At the r2SCAN level, a Ga atom (bonded to 4 O; to 5 O without the defect; 2.75 Å from the defect) at an O vacancy holding one H (charge -1; as H on metal; the missing O was bonded to 1 In, 1 Ga and 2 Zn; nearest metals Ga at 1.2 Å, Ga at 1.7 Å, Ga at 2.8 Å, Zn at 3.0 Å and In at 3.3 Å) in InGaZnO4 quenched into the amorphous state at 3 K ps⁻¹ (remark: such values missed their lab check; a learned potential made the glass; it may ionize in a larger cell; metals trap two of the electrons, and in HSE06 such forms are almost never as stable as charge +1) shows a C_Q (e²qQ/h) of ⁷¹Ga of 14.2 MHz and a ηQ of 0.33.